First-principles data

Q: What does GGA-PBEsol give for tetragonal Au2MnMg (P4/mmm)?
A: The density of states within about 0.4 eV of the Fermi level is 0.424 states/eV per atom, the spin polarisation near the Fermi level is -30.15 % and the largest spin moment on one atom is 3.934 μB.

Task: estimate the r²SCAN result for Cr-site Ni in tetragonal SnRh2Cr (P4/mmm) (substitution level 1/8) (remark: doubtful).
Answer: density of states within about 0.4 eV of the Fermi level 0.580 states/eV per atom, spin polarisation near the Fermi level 55.15 %, net spin moment of the cell 24.03 μB and largest spin moment on one atom 3.503 μB

Task: estimate the BEEF-vdW result for Sn-site Bi in tetragonal SnZr2 (P4/nmm) (substitution level 1/8).
Answer: density of states within about 0.4 eV of the Fermi level 0.823 states/eV per atom

Task: estimate the AM05 result for Hf-site Ta in tetragonal IrHfCa (P4/nmm) (substitution level 1/8).
Answer: density of states within about 0.4 eV of the Fermi level 0.883 states/eV per atom

Task: estimate the r²SCAN result for Ti-site Sb in GaTi2N MAX phase (substitution level 1/16).
Answer: density of states within about 0.4 eV of the Fermi level 0.443 states/eV per atom

Task: estimate the vdW-DF-cx result for Ga substituting for Si (next to 3 Ge, 3 Mo, 2 Si and 1 Ta) in TaMo3Ge4Si4 (Pm) (25% Ga).
Answer: density of states within about 0.4 eV of the Fermi level 0.414 states/eV per atom

Q: What does HSE12s give for a neutral missing Y atom (site 2 of 2) in monoclinic Y6SiTe3S2 (C2/m) (36 atoms per supercell)?
A: The density of states within about 0.4 eV of the Fermi level is 0.322 states/eV per atom.

Q: What does HSE give for Ge-site Al (next to 8 Pd and 1 Zr) in orthorhombic Pd3ZrGe2 (Pmc2_1) (substitution level 1/8)?
A: The density of states within about 0.4 eV of the Fermi level is 0.387 states/eV per atom.

Q: What does HSE give for L12 Pd3Ti (remark: doubtful: the average over energy may be far from the value at the Fermi level itself, and can even change the other way)?
A: The density of states within about 0.4 eV of the Fermi level is 0.366 states/eV per atom.

Task: estimate the vdW-DF3-opt2 result for S-site Cl in monoclinic Sc6Te3SeS2 (C2/m) (Cl doping level: 16.7%).
Answer: density of states within about 0.4 eV of the Fermi level 0.479 states/eV per atom

Q: What does rVV10 give for Mo-site W (next to 6 Se) in monoclinic VMo3Se6Te2 (Cm) (substitution level 1/6) (remark: doubtful: it relaxed to a cell whose proportions differ from the given one's by over 8%)?
A: The density of states within about 0.4 eV of the Fermi level is 0.502 states/eV per atom.

Q: What does r²SCAN give for Sn-site Ca in Cu3Au-type SnNi3 (substitution level 1/8)?
A: The density of states within about 0.4 eV of the Fermi level is 0.860 states/eV per atom.

Task: estimate the optB88-vdW result for Ga-site Si in rhombohedral GaCu2RuSc4 (R-3m) (substitution level 1/4).
Answer: density of states within about 0.4 eV of the Fermi level 0.619 states/eV per atom

Q: What does r²SCAN give for a neutral missing B atom in orthorhombic Ir3B2 (Fdd2) (30 atoms per supercell)?
A: The density of states within about 0.4 eV of the Fermi level is 0.618 states/eV per atom.

Q: What does optB88-vdW give for a neutral Ti-on-Nb antisite in hexagonal GaNbTiC (P-6m2) (32 atoms per supercell)?
A: The density of states within about 0.4 eV of the Fermi level is 0.341 states/eV per atom.

Q: What does r²SCAN+SOC give for a neutral missing Si atom (next to 2 Hf, 2 Si and 5 Ti) in orthorhombic ordered Hf0.25Ti0.75Si (Pmc2_1) (32 atoms per supercell)?
A: The density of states within about 0.4 eV of the Fermi level is 0.500 states/eV per atom.

Task: estimate the DFT-LDA result for a neutral Zn vacancy (9-fold site) in BaMg6Zn4 (P-6m2) (33-atom cell).
Answer: density of states within about 0.4 eV of the Fermi level 0.434 states/eV per atom

Q: What does N12 give for rhombohedral Pd3IrAs8 (R-3)?
A: The density of states within about 0.4 eV of the Fermi level is 0.330 states/eV per atom.

Task: estimate the r²SCAN result for a neutral Pt-on-Al antisite in SrPtAl2Si (I4mm) (25-atom cell).
Answer: density of states within about 0.4 eV of the Fermi level 0.326 states/eV per atom

Task: estimate the DFT-LDA result for Hf substituting for Ag in phi-AgIn2 (I4/mcm) (1 in 8).
Answer: density of states within about 0.4 eV of the Fermi level 0.449 states/eV per atom

Q: What does r²SCAN+D3(BJ) give for Ta-site Ti in tetragonal Ta2Si (I4/mcm) (substitution level 1/16)?
A: The density of states within about 0.4 eV of the Fermi level is 0.541 states/eV per atom.

Task: estimate the GFN1-xTB (tight binding) result for trigonal MoSi7C8 (P3m1).
Answer: density of states within about 0.4 eV of the Fermi level 0.124 states/eV per atom

Task: estimate the GGA-PBEsol result for hexagonal ScTe (P6_3/mmc).
Answer: density of states within about 0.4 eV of the Fermi level 0.606 states/eV per atom

Q: What does r²SCAN give for hexagonal Ta3Te4 (P6_3/m)?
A: The density of states within about 0.4 eV of the Fermi level is 0.374 states/eV per atom.

Q: What does GAM give for tetragonal BiIn6Ag (P4/mmm)?
A: The density of states within about 0.4 eV of the Fermi level is 0.446 states/eV per atom.

Q: What does r²SCAN+SOC give for Pd7B3 (P63mc)?
A: The density of states within about 0.4 eV of the Fermi level is 0.326 states/eV per atom.

Task: estimate the r²SCAN result for a neutral missing Co atom (next to 6 Co) in monoclinic CuCo7Nb3Ti (Cm) (36 atoms per supercell) (remark: doubtful: the cells may be in different spin or electronic states, so their differences needn't come from the stated change).
Answer: density of states within about 0.4 eV of the Fermi level 1.095 states/eV per atom, spin polarisation near the Fermi level -9.04 %, net spin moment of the cell 29.29 μB and largest spin moment on one atom 1.661 μB

Q: What does HSE give for C-site N (site 4 of 5) in rhombohedral ordered Ta0.75Nb0.25C (R-3m) (N doping level: 4.17%)?
A: The density of states within about 0.4 eV of the Fermi level is 0.269 states/eV per atom.

Task: estimate the HSE result for orthorhombic gersdorffite (NiAsS).
Answer: density of states within about 0.4 eV of the Fermi level 0.425 states/eV per atom

Q: What does HSE give for Ba5CaSi12 (Cm) (close pair)?
A: The density of states within about 0.4 eV of the Fermi level is 0.417 states/eV per atom.

Task: estimate the vdW-DF-C09 result for SrMgZnGe2 (F222).
Answer: density of states within about 0.4 eV of the Fermi level 0.316 states/eV per atom

Task: estimate the r²SCAN+D3(BJ) result for Y2SiS (I41/amd).
Answer: density of states within about 0.4 eV of the Fermi level 0.218 states/eV per atom